{"formula": "[Al(C2H4NO2)2(H2O)2]⁺ cation in water", "case": "octahedral, singlet, ligand bound by 2 amine N and 2 carboxyl O; ligand, in any protonation state: glycinate", "xc": "B3LYP-D4/C-PCM with no outer waters", "maximum harmonic frequency ω_max [cm-1]": 3805}
{"formula": "Y in place of Hf paired with a vacancy of O at the 180° domain wall on (010) in polar orthorhombic (Pca21) HfO2", "case": "with the tetragonal pattern kept and the polar layers in register, charge +1, defect at (0, 0, 0) and (-0.25, -0.25, -0.25) of the non-polar parent's cell, 3-fold O site, one defect per 53 Å² of wall", "xc": "r2SCAN+rVV10", "remark": "not checked against measurements; uncorrected for its images' field, which can attract the wall; the defect changes its form as the wall passes", "absolute difference in defect energy between the two domains [eV]": 0.079}
{"formula": "CsCl-type NiAl bicrystal misoriented by 35.4° with Ni-for-Al substitution at its asymmetric Σ27 (1 -4 1)/(-11 -4 5) boundary", "case": "areal antisite concentration of 1.92 nm⁻², lowest-energy geometry obtained", "xc": "r2SCAN", "remark": "not checked against measurements", "total segregation energy divided by the number of antisite atoms (from substitutional sites in bulk NiAl, negative if bound) [eV]": -0.73}
{"formula": "Pb2ZrTiO6 (lead zirconate titanate 50/50)", "sg": "No. 160", "case": "Zn substitutional on Zr (Zn_Zr), using elemental reference phases for the atomic chemical potentials", "xc": "r2SCAN with HSE06 band edges", "remark": "not checked against measurements", "E_form (EF at midgap) [eV]": 6.34, "energetically most favorable charge state, Fermi level halfway between VBM and CBM [e]": -2}
{"formula": "amorphous phase of In-Ga-Zn-O with 4:2:3 cation stoichiometry", "case": "hydroxyl's H at interstitial H (charge +1)", "xc": "LAK on r2SCAN geometries", "remark": "such values missed their lab check, which had only other elements; a learned potential made the glass; some sites aren't minima in HSE06; some sites include a lasting rearrangement of the glass", "²H nuclear quadrupole coupling constant C_Q (mean absolute value, 23 sites) [MHz]": 0.227, "minimum magnitude of the ²H quadrupolar coupling constant C_Q over 23 sites [MHz]": 0.130, "largest absolute ²H quadrupole coupling constant C_Q among 23 sites [MHz]": 0.301, "SD (1σ) of abs(C_Q) for ²H over 23 sites [MHz]": 0.050, "avg. absolute ²H QCC (C_Q, 6 sites, attached O bonded to 2 In + 1 Zn) [MHz]": 0.205, "size of the quadrupole coupling C_Q of ²H (mean over the 3 sites where its O is bonded to 3 In) [MHz]": 0.252}
{"formula": "reduced-density amorphous InGaZnO4 (ρ = 5.53 g cm⁻³)", "case": "O atom (bonded to 2 Ga and 1 Zn at 1.85 to 2.02 Å), quenched structure 2, no defects", "xc": "r2SCAN with semicore states", "remark": "such values missed their lab check; a learned potential made the glass; the sign means little, as η is near 1", "nuclear quadrupole coupling constant C_Q of ¹⁷O [MHz]": 5.49}
{"formula": "the gas-phase reaction [BCl2(OtBu)]2 → 2 BCl2(OtBu)", "xc": "ωB97M-V//PBE0-D3(BJ)", "remark": "not checked against measurements", "dissociation enthalpy at 298 K [kJ mol⁻¹]": 53.5, "Gibbs free energy change of the reaction at 298 K and 1 bar [kJ mol⁻¹]": -15, "Gibbs free energy change of the reaction at 500 K and 1 bar [kJ mol⁻¹]": -62, "Gibbs free energy change of the reaction at 700 K and 1 bar [kJ mol⁻¹]": -107}
{"formula": "gaseous IrF3(NH2)⁻", "case": "triplet, anion of: amidotrifluoroiridium", "xc": "ωB97M-V//ωB97X-D3(BJ)", "remark": "the singlet is spin-contaminated, so the true gap may differ much", "singlet–triplet electronic energy gap (ES − ET) [eV]": 0.26}
{"formula": "amorphous phase of In-Ga-Zn-O with 3:1:1 cation stoichiometry", "case": "Zn atom (bonded to 4 O; 3.97 Å from the defect) at interstitial H (charge -1; as H on metal; nearest metals In at 1.9 Å, In at 2.0 Å, In at 2.7 Å, Zn at 2.9 Å and In at 3.2 Å)", "xc": "HSE06 on r2SCAN geometries", "remark": "such values missed their lab check; a learned potential made the glass; usually not the lowest form at this charge; includes a lasting rearrangement of the glass", "nuclear quadrupole coupling constant C_Q of ⁶⁷Zn [MHz]": 18.5}
{"formula": "homoepitaxial Ru adatom at the A step of Ru(0001) (square microfacet, Al in every third edge site)", "xc": "transition-state theory on RPBE with PBEsol's prefactor", "remark": "the same calculation in r2SCAN+rVV10 missed its lab check on barriers; the added element's arrangement is assumed", "Γ_edge per path for hops along the step foot at 25 °C [s⁻¹]": 6.1e-10, "Γ_edge per path for hops along the step foot at 100 °C [s⁻¹]": 1.6e-05, "Γ_edge per path for hops along the step foot at 250 °C [s⁻¹]": 1.7, "Γ_edge per path for hops along the step foot at 400 °C [s⁻¹]": 1000}
{"formula": "Si(001)-(2×1) surface terminated with hydrogen except at the reaction site", "case": "band of the antisymmetric Si-H stretch of SiH3 bonded to Ge (2 modes per cell) at the reacting site after the step SiH3Cl(g) → SiH3* + Cl* (at neighbouring atoms of two dimers in one row (bare Ge and bare Ge)), supercell cross-section 2.4 nm²", "xc": "r2SCAN+rVV10", "remark": "the product may have lower forms", "harmonic frequency ω of the band's lowest-frequency mode [cm-1]": 2223, "harmonic frequency ω of the band's highest-frequency mode [cm-1]": 2236, "harmonic vibrational wavenumber for light polarised along the surface normal [cm-1]": 2236, "harmonic vibrational frequency (E ∥ surface) [cm-1]": 2228}
{"formula": "gaseous InF3(OH2)", "xc": "PBE0-D3(BJ)", "electric dipole moment [D]": 4.19, "energy of the highest occupied molecular orbital [eV]": -10.47, "computed HOMO/LUMO gap, ΔEH-L [eV]": 8.10, "zero-point vibrational energy [kJ mol⁻¹]": 79.6, "S⦵(298 K) [J/(mol K)]": 377, "harmonic wavenumber of the strongest infrared band [cm-1]": 512}